Within r²SCAN, tetragonal Sr2AgAu4Zn3 (space group P-4m2) is found to have an ε″ (interband, 3 eV) of 4.0 and an ε″ (interband, 5 eV) of 4.2.
Within r²SCAN, orthorhombic BaSrIn (space group Pnma) is found to have an average volume per atom of 42.0 Å^3/atom.
Within r²SCAN, tetragonal LaAuAl5 (space group P4/mmm) is found to have an intraband plasma frequency of 5.01 eV, an rms electron group velocity at E_F of 8.47 ×10⁵ m/s, a ρ·λ of 17.4 ×10⁻¹⁶ Ω m², a lowest Drude plasma frequency of 3.38 eV, a maximum plasma energy ħω_p of 5.66 eV and a best-axis ρλ of 14.0 ×10⁻¹⁶ Ω m².
tetragonal UIrGa5 (space group P4/mmm) was studied in r²SCAN, where its calculated E_g^SOC equals 0.00 eV.
monoclinic C16H13ClO2 (space group P2_1) was studied in r²SCAN+rVV10, where its average partial charge on carbon by Bader partitioning equals 0.08 e, its average partial charge on hydrogen by Bader partitioning equals 0.11 e, its average partial charge on oxygen by Bader partitioning equals -1.18 e and its average partial charge on chlorine by Bader partitioning equals -0.27 e.
Within r²SCAN+rVV10, rhombohedral Bi10Se3 (space group R-3m) (remark: metallic, and in good metals electrons carry most of the heat) is found to have a bulk modulus divided by modulus of rigidity of 1.90, a longitudinal sound velocity v_L of 2.64 km/s, a transverse elastic wave velocity v_t of 1.47 km/s, an average sound velocity of 1.63 km/s, a θ_D of 152 K and a κ_L,min of 0.30 W m⁻¹ K⁻¹.
In experiments on BP (F-43m), the electron mass is 0.67 m_e (zincblende, 300 K). zincblende boron phosphide was studied in r²SCAN, where its electron effective mass equals 0.32 mₑ.
monoclinic La4RhIrSe2 (space group P2/m) was studied in r²SCAN+rVV10, where its calculated E_g^SOC equals 0.00 eV.
La2Pt (space group Pnma) was studied in r²SCAN, where its second-order elastic constant C44 equals 20.0 GPa, its second-order elastic constant C55 equals 11.7 GPa and its second-order elastic constant C66 equals 18.8 GPa.
Ni2Ru2Rh7 (space group P-1) was studied in r²SCAN, where its μ_Ni equals 0.59 μ_B.
Y3Cu8Zn (space group R3m) was studied in r²SCAN, where its modulus of rigidity equals 33.3 GPa, its Young's modulus equals 89.8 GPa, its Poisson's ratio ν equals 0.35, its calculated density equals 7.38 g cm⁻³, its incompressibility K equals 99.5 GPa and its universal elastic anisotropy (A_U) equals 0.07.
Cu2Au3Ga2 (space group C2/m) was studied in r²SCAN, where its n(Ga 4p) per atom summed over filled states equals 2.4 and its occupied Ga 4p band centre relative to E_F equals -4.36 eV.